Computed values

Within DFT (r2SCAN), Ga7LaZn5 (Imm2) is found to have a D(E_F) of 0.33 per eV per atom.

CrMoO6Si (P4_2nm) was studied in hybrid DFT (HSE06), where its calculated energy band gap equals 2.18 eV.

Within DFT (r2SCAN), Cs2O6Se2Sr (R-3m) is found to have an electron effective mass of 2.00 mₑ.

Cu2LaO2Se2Y (P4mm) was studied in r2SCAN shifted to the HSE06 gap, where its refractive index perpendicular to the c axis at 589 nm equals 2.87 and its c-axis refractive index at 589 nm equals 2.70.

HfPt6Zr (P4/mmm) was studied in DFT (r2SCAN), where its Im ε_inter at ħω = 0.5 eV equals 1.5, its Im ε_inter at ħω = 0.75 eV equals 2.5, its Im ε_inter at ħω = 1 eV equals 6.8, its Im ε_inter at ħω = 1.25 eV equals 16, its Im ε_inter at ħω = 1.5 eV equals 27 and its Im ε_inter at ħω = 2 eV equals 36.

Ba3Cu4Ga2 (C2/m) was studied in DFT (r2SCAN), where its D(E_F) equals 0.60 per eV per atom.

C8H6O4S2W (P-1) was studied in r2SCAN+rVV10, where its hole effective mass along [010] equals 2.4 mₑ and its valence-band hole effective mass at an angle of 13° to the reciprocal axis a* equals 6.2 mₑ.

BiS4ScTl2 (P2/m) was studied in r2SCAN+rVV10, where its Tl 6s orbital occupancy per atom equals 1.9, its occupied Tl 6s band center relative to the valence band maximum equals -4.74 eV, its Tl 6p orbital occupancy per atom equals 1.0, its Bi 6s orbital occupancy per atom equals 2.0, its occupied Bi 6s band center relative to the valence band maximum equals -10.19 eV and its Bi 6p orbital occupancy per atom equals 2.1.

Within r2SCAN+U, cubic BaFeO3 is found to have a calculated total gap width in the non-metallic spin channel of 1.19 eV.

Ca2O6SrTe (R-3) was studied in hybrid DFT (HSE06), where its calculated energy band gap equals 5.21 eV.

Within r2SCAN+rVV10, Na2TeBr6 (R-3) is found to have a bulk modulus B_0 of 14 GPa.

Al2AuMo (P4/mmm) was studied in DFT (r2SCAN), where its absolute local spin moment on Mo including SOC equals 0.63 μ_B.